First-principles data

When Cu₂InAlSe₂S₂ in P1, #1 is calculated with r2SCAN, the powder SHG coefficient is 24.5 pm/V, the maximum SHG coefficient d for parallel pump and harmonic polarizations is 50.6 pm/V and the Miller δ is 0.083 pm/V.
We ran r²SCAN + spin-orbit coupling on p-type transport in Na₂P₂S₆ in P2₁/m, #11 and found that its 300 K Seebeck coefficient when doped to 1e+18 carriers per cubic centimeter is 710 μV K⁻¹, its 300 K Seebeck coefficient when doped to 1e+19 carriers per cubic centimeter is 512 μV K⁻¹, its 300 K Seebeck coefficient when doped to 1e+20 carriers per cubic centimeter is 315 μV K⁻¹ and its 300 K Seebeck coefficient when doped to 1e+21 carriers per cubic centimeter is 127 μV K⁻¹.
We ran r2SCAN on Ag2GeS3 in Cc (remark: without LO-TO splitting) and found that its highest-frequency Γ mode without LO–TO splitting is 414 1/cm.
We ran r2SCAN on CaFeOSe in Cmc2₁, #36 and found that its Ca phonon band center is 189 1/cm, its Fe phonon band center is 183 1/cm, its O phonon band center is 410 1/cm and its Se phonon band center is 132 1/cm.
We ran r2SCAN on ZnSiP in C2/m (at 300 K) and found that its percentage ratio of third-order to harmonic forces under classical thermal sampling is 17, its percent of heat-carrying phonon scattering due to four-phonon processes is 21 and its tunnelling contribution as a percentage of thermal conductivity is 1.
We ran r²SCAN+U on GdCrTeO₆ in P3̄1c, #163 (T/K = 300) and found that its lattice thermal conductivity along the a axis is 11 W/m·K, its κph ∥ b is 11 W/m·K and its c-axis lattice thermal conductivity is 8.9 W/m·K.
We ran r²SCAN+rVV10 on C2H3O7PU in P21/c and found that its U phonon band center is 143 1/cm, its H phonon band center is 1642 1/cm, its C phonon band center is 894 1/cm, its P phonon band center is 612 1/cm and its O phonon band center is 479 1/cm.
When Ca₂TiMoO₆ in P1̄, #2 is calculated with r²SCAN+U and HSE06, the band center of the strongest IR absorption is 82 1/cm, the absolute infrared intensity of the most intense band is 1642 km/mol, the total IR intensity is 16348 km/mol and the highest polar longitudinal optical phonon frequency is 744 1/cm.
We ran HSE06 on monoclinic CsLiSO₄ and found that its electronic dielectric constant is 2.28, its refractive index is 1.51, its optical anisotropy Δn is 0.004, its optical reflectivity at photon energies below Eg is 0.041 and its clamped-ion polarisability is 8.13 Å³ per formula unit.
We ran r²SCAN+rVV10 and r²SCAN on C6H15NO8 in P21 (remark: signs depend on the cell's orientation) and found that its piezoelectric constant e34 is 0.09 C/m2 and its piezoelectric constant e36 is 0.01 C/m2.
We ran r2SCAN on La₁₅GdO₂₄ in C2, #5 and found that its ω_max is 536 1/cm, its highest Γ-point LO phonon wavenumber is 531 1/cm, its first moment of the normalized phonon density of states is 255 1/cm, its TD derived from the average phonon frequency is 490 K, its largest gap in the phonon spectrum is 76 1/cm and its energy of zero-point lattice vibrations is 47.5 meV atom⁻¹.
When fluorite-type CoSi₂ (T/K = 600) is calculated with r2SCAN, the median mean free path of heat-carrying phonons is 8.9 nm, the median group speed of heat-conducting phonon modes is 3.9 km/s and the median lifetime of heat-carrying phonons is 2.1 ps.
We ran r²SCAN+rVV10 on rock-salt SnSe in Fm-3m (remark: may be too low, without LO-TO splitting) and found that its ω_max is 171 1/cm.
We ran r²SCAN and r²SCAN+rVV10 on LiI in P6₃mc, #186 and found that its largest linear electro-optic coefficient is 1.29 pm/V, its maximum electro-optic figure of merit n³r is 7.01 pm/V and its max. EO figure of merit n³r/εr (εr parallel to the field) is 1.43 pm/V.
We ran r2SCAN on Ag(O₂)F in C222₁, #20 and found that its vibrational free energy F_vib at T = 50 K is 48 meV atom⁻¹, its vibrational free energy F_vib at T = 100 K is 43 meV atom⁻¹, its vibrational free energy F_vib at T = 200 K is 22 meV atom⁻¹, its vibrational free energy F_vib at T = 298 K is -9 meV atom⁻¹, its vibrational free energy F_vib at T = 600 K is -143 meV atom⁻¹ and its vibrational free energy F_vib at T = 1000 K is -378 meV atom⁻¹.
When BaCuScTeSe₂ in Cmcm, #63 is calculated with HSE06 + spin-orbit coupling, the undoped Seebeck coefficient α at 600 K (scattering rate ∝ DOS) is 356 μV K⁻¹ and the undoped Seebeck coefficient α at 900 K (scattering rate ∝ DOS) is 203 μV K⁻¹.
When the O 1s XPS peak of BaTi₂O₅ in Pnma, #62 (reference: IrO2, in space group 136) is calculated with r2SCAN, the binding energy relative to the valence band maximum is 527.64 eV, the shift in binding energy is -2.36 eV, the initial-state contribution to the binding energy shift is -3.66 eV and the core-hole screening contribution to the binding energy shift is 1.30 eV.
We ran r²SCAN+U on Mg₄MnO₅ in C2/m, #12 (T/K = 300) and found that its percentage ratio of third-order to harmonic forces under classical thermal sampling is 13, its percent of heat-carrying phonon scattering due to four-phonon processes is 7 and its tunnelling contribution as a percentage of thermal conductivity is 4.
We ran r²SCAN+rVV10 on CdAlCl₄ in P1̄, #2 and found that its isochoric specific heat capacity (298 K) is 0.482 J g⁻¹ K⁻¹.
We ran r2SCAN on NiPtCuGa in Pmmm, #47 and found that its phonon energy at which the cumulative resistivity at 77 K reaches 50% of its total is 11 meV.
When GaS in R3m is calculated with r²SCAN+rVV10, the energy above the hull (EAH) is 0.0 meV atom⁻¹, the E_coh is 3.83 eV atom⁻¹ and the mass density is 3.92 g cm⁻³. Experimentally, GaS (hexagonal (lamellar), P63/mmc) has a density of 3.86 g/cm³.
We ran r²SCAN+rVV10 on Cd₄TeSe₂S in I4̄2m, #121 and found that its vibrational free energy F_vib at T = 50 K is 22 meV atom⁻¹, its vibrational free energy F_vib at T = 100 K is 15 meV atom⁻¹, its vibrational free energy F_vib at T = 200 K is -12 meV atom⁻¹, its vibrational free energy F_vib at T = 298 K is -51 meV atom⁻¹, its vibrational free energy F_vib at T = 600 K is -214 meV atom⁻¹ and its vibrational free energy F_vib at T = 1000 K is -489 meV atom⁻¹.
We ran r²SCAN+U on K₄Fe₂O₅ in P2₁/c, #14 (T/K = 300) and found that its phononic part of the thermal conductivity is 1.9 W/m·K, its isotopically pure lattice thermal conductivity is 1.9 W/m·K, its lattice thermal conductivity at a grain size of 100 nm is 1.6 W/m·K, its thermal diffusivity due to phonons is 0.91 mm²/s, its ρc_v is 2.11 MJ/(m³ K) and its heat-capacity-weighted mean anharmonic linewidth relative to frequency (%) is 3.4.
When Cu₂CdSiTe₂Se₂ in Fmm2, #42 (T/K = 300) is calculated with r²SCAN+rVV10, the phonon frequency at 50% of cumulative κ_lat (grain size 100 nm) is 37 1/cm and the phonon frequency at 90% of cumulative κ_lat (grain size 100 nm) is 91 1/cm.